the Nb(110)/CaTiSiO₅(100) contact was studied in r2SCAN+rVV10 with HSE06 band edges (remark: this method failed a lab check: a barrier's change between two metals on one substrate), where its electron barrier equals 0.387 eV and its hole barrier equals 4.35 eV.
the Ta₄AlC₃(0001)/Lu₂Si₂O₇(110) contact was studied in r2SCAN+rVV10 with HSE06 band edges (remark: this method failed a lab check: a barrier's change between two metals on one substrate), where its electron barrier equals 1.62 eV and its hole barrier equals 5.11 eV.
Within r2SCAN with HSE06 band edges, Na on Ge(111) is found to have an electron barrier of 0.685 eV and a hole barrier of -0.0320 eV.
the NbSb₂(20-1)/triclinic HfZrO₄(001) [baddeleyite (001)] contact was studied in r2SCAN+rVV10 with HSE06 band edges (remark: this method failed a lab check: a barrier's change between two metals on one substrate), where its electron barrier equals 1.60 eV and its hole barrier equals 3.77 eV.
Within r2SCAN with HSE06 band edges, Os on BeTe(110) (remark: this method failed a lab check: a barrier's change between two contacts on one III–V crystal; this method failed a lab check: a barrier's change between two nitrides or other such compounds on Si or Ge) is found to have an electron barrier of 1.46 eV and a hole barrier of 0.949 eV.
Within r2SCAN+rVV10 with HSE06 band edges, the HfB₂(10-11)/KZnF₃(100) contact (remark: this method failed a lab check: a barrier's change between two metals on one substrate) is found to have an electron barrier of 2.20 eV and a hole barrier of 4.18 eV.
Within r2SCAN+rVV10 with HSE06 band edges, the Ta₄AlC₃(0001)/rhombohedral Ga₂O₃(0001) contact (remark: this method failed a lab check: a barrier's change between two metals on one substrate) is found to have an electron barrier of 0.203 eV and a hole barrier of 4.43 eV.
Within r2SCAN+rVV10 with HSE06 band edges, Fm-3m Cu(111) on I-42d AgAlS2(101) (remark: this method failed a lab check: a barrier's change between two metals on one substrate) is found to have an electron barrier of 1.31 eV and a hole barrier of 1.89 eV.
Within r2SCAN with HSE06 band edges, YGe on Ge(111) is found to have an electron barrier of 0.470 eV and a hole barrier of 0.182 eV.
Within r2SCAN with HSE06 band edges, Al on InP(110) (remark: this method failed a lab check: a barrier's change between two contacts on one III–V crystal; this method failed a lab check: a barrier's change between two nitrides or other such compounds on Si or Ge) is found to have an electron barrier of 0.257 eV and a hole barrier of 1.08 eV. Measurements on Al on InP find a Schottky barrier for electrons of 0.5 eV (300 K, n-type, highest reported value) and a Schottky barrier for holes of 0.89 eV ((100) face, 300 K, p-type, chemically etched surface, I-V).
the RuAl(110)/phosphorene monolayer junction was studied in r2SCAN+rVV10 with HSE06 band edges (remark: the sheet didn't stay whole; this method failed a lab check: a barrier's change between two contacts, against spectra), where its electron barrier equals 0.393 eV and its hole barrier equals 1.12 eV.
Within r2SCAN+rVV10 with HSE06 band edges, the Nb₂AlC(0001)/Ba₄Ta₂O₉(0001) contact (remark: this method failed a lab check: a barrier's change between two metals on one substrate) is found to have an electron barrier of 4.75 eV and a hole barrier of 0.853 eV.
Within r2SCAN with HSE06 band edges, CoSi on AlGaSb₂(110) (remark: this method failed a lab check: a barrier's change between two contacts on one III–V crystal; this method failed a lab check: a barrier's change between two nitrides or other such compounds on Si or Ge) is found to have an electron barrier of 0.347 eV and a hole barrier of 0.501 eV.
Within r2SCAN+rVV10 with HSE06 band edges, the NiB(110)/LaCuO₂(01-12) contact (remark: this method failed a lab check: a barrier's change between two metals on one substrate) is found to have an electron barrier of 1.88 eV and a hole barrier of 1.93 eV.
Within r2SCAN+rVV10 with HSE06 band edges, monolayer PtS2 on graphite (remark: this method failed a lab check: a barrier's change between two contacts, against spectra) is found to have an electron barrier of 0.456 eV and a hole barrier of 2.19 eV.
Within r2SCAN+rVV10 with HSE06 band edges, the CrO₂(100)/Hf₂N₂S(01-11) contact (remark: this method failed a lab check: a barrier's change between two metals on one substrate) is found to have an electron barrier of 1.70 eV and a hole barrier of 0.0457 eV.
the RuAl(110)/Gd₂O₃(110) contact was studied in r2SCAN+rVV10 with HSE06 band edges (remark: this method failed a lab check: a barrier's change between two metals on one substrate; 4f levels left out), where its electron barrier equals 1.95 eV and its hole barrier equals 3.44 eV.
Within r2SCAN+rVV10 with HSE06 band edges, the tetragonal YSi₂(103)/GaSe(0001) [P6₃/mmc] contact (remark: this method failed a lab check: a barrier's change between two metals on one substrate) is found to have an electron barrier of 0.383 eV and a hole barrier of 1.41 eV.
the Ti₂CCl₂/Sb₂Te₃ monolayer junction was studied in r2SCAN+rVV10 with HSE06 band edges (remark: this method failed a lab check: a barrier's change between two contacts, against spectra), where its electron barrier equals 0.261 eV and its hole barrier equals 0.473 eV.
the Sb(0001)/La₂Zr₂O₇(110) contact was studied in r2SCAN+rVV10 with HSE06 band edges (remark: this method failed a lab check: a barrier's change between two metals on one substrate), where its electron barrier equals 3.10 eV and its hole barrier equals 2.44 eV.
the Ag(110)/MgV₂O₆(001) contact was studied in r2SCAN+rVV10 with HSE06 band edges (remark: this method failed a lab check: a barrier's change between two metals on one substrate), where its electron barrier equals 0.612 eV and its hole barrier equals 3.37 eV.
Within r2SCAN+rVV10 with HSE06 band edges, the Sn(110)/YSF(10-10) contact, coincidence cell 3 (remark: this method failed a lab check: a barrier's change between two metals on one substrate) is found to have an electron barrier of 0.969 eV and a hole barrier of 2.56 eV.
Ho on CdTe(110) was studied in r2SCAN with HSE06 band edges (remark: this method failed a lab check: a barrier's change between two contacts on one III–V crystal; this method failed a lab check: a barrier's change between two nitrides or other such compounds on Si or Ge; 4f levels left out), where its electron barrier equals -0.174 eV and its hole barrier equals 1.42 eV.
Within r2SCAN+rVV10 with HSE06 band edges, I4/mmm TiGa3(001) on I41/amd Mg2NF(001) (remark: this method failed a lab check: a barrier's change between two metals on one substrate) is found to have an electron barrier of 1.46 eV and a hole barrier of 2.21 eV.